We ran HSE06 ΔSCF on r2SCAN geometries on the O atom (of those within 4 Å) whose 1s level changes most at an O vacancy (charge 0) in amorphous InGaZnO4 (cooled at 3 K/ps) (remark: not checked against measurements; a learned potential made the glass; some sites may ionize in a larger cell; some sites include a lasting rearrangement of the glass) and found that its average O 1s binding energy shift of 27 sites with respect to the O average in the defect-free film is -0.12 eV, its O 1s chemical shift with respect to the average O 1s binding energy in the defect-free film, lowest of 27 sites is -0.81 eV, its highest O 1s core-level shift among 27 sites, relative to the mean O 1s binding energy of the defect-free film is 1.01 eV, its site-to-site variation (1σ) in the O 1s core-level shift across 27 sites is 0.48 eV, its O 1s core-level binding energy shift relative to the O average in the defect-free film, averaged over the 3 sites bonded to 2 Ga and 2 Zn is 0.53 eV and its mean O 1s binding energy of the 6 sites bound to 1 In, 1 Ga and 1 Zn minus that of all O atoms in the defect-free film is -0.43 eV.